Calculated properties

formula  functional  result
CH₂C(C)O adsorbed on the Mo (110) facet  rev-vdW-DF2  shortest C-Mo distance (adsorbate C, surface Mo) 2.02 angstrom; shortest O-Mo distance (adsorbate O, surface Mo) 2.09 angstrom; d_max(C-C) within the adsorbate 1.43 angstrom; longest C-H bond length in the adsorbate 1.10 angstrom; r(C–O) within the adsorbate 1.39 angstrom
CH₂C adsorbate on the mixed molybdenum/nitrogen termination of beta-Mo₂N(001)  rev-vdW-DF2  shortest C-Mo distance (adsorbate C, surface Mo) 2.19 angstrom; length of the C–C bond in the adsorbed state 1.44 angstrom; r(C–H) within the adsorbate 1.10 angstrom